## C<sub>5</sub>H<sub>9</sub>Br<sub>4</sub>FeN<sub>2</sub> [#4]
r2SCAN+rVV10 results
band-gap shift per unit pressure: -40.8 meV/GPa
calculated band gap volume deformation potential: 0.40 eV
calculated slope of the minimum direct gap vs. ln(V/V<sub>0</sub>): 0.47 eV
slope of ln(magnetic moment) vs. ln(volume): 0.04
bulk modulus (K): 9.8 GPa

## SrSnSe3 [Pnma]
r2SCAN+rVV10 results
band-gap shift per unit pressure: -5.5 meV/GPa
calculated band gap volume deformation potential: 0.28 eV
calculated slope of the minimum direct gap vs. ln(V/V<sub>0</sub>): 0.16 eV
bulk modulus (K): 52.1 GPa

## CsRbGeS<sub>3</sub> [#12]
r2SCAN+rVV10 results
band-gap shift per unit pressure: 0.1 meV/GPa
calculated band gap volume deformation potential: 0.00 eV
calculated slope of the minimum direct gap vs. ln(V/V<sub>0</sub>): -0.63 eV
bulk modulus (K): 19.1 GPa

## lanthanum indium oxide LaInO<sub>3</sub> [#167]
DFT-r2SCAN results
band-gap shift per unit pressure: 43.4 meV/GPa
calculated band gap volume deformation potential: -6.54 eV
calculated slope of the minimum direct gap vs. ln(V/V<sub>0</sub>): -6.54 eV
bulk modulus (K): 151 GPa